DFT results

At the r²SCAN+rVV10 level, monoclinic SnSe5 (C2/m) shows an energy above the hull (EAH) of 102 meV per atom, a cohesive energy (E_coh) of 2.95 eV atom⁻¹, a mass per unit volume of 5.61 g cm⁻³ and an energy of formation including the spin-orbit interaction of -0.117 eV atom⁻¹. At the DFT (r2SCAN) level, tetragonal KReF8 (P4/nmm) shows an energy above the hull (EAH) of 0.0 meV per atom, a cohesive energy (E_coh) of 4.01 eV atom⁻¹, a mass per unit volume of 4.72 g cm⁻³ and an energy of formation including the spin-orbit interaction of -2.463 eV atom⁻¹.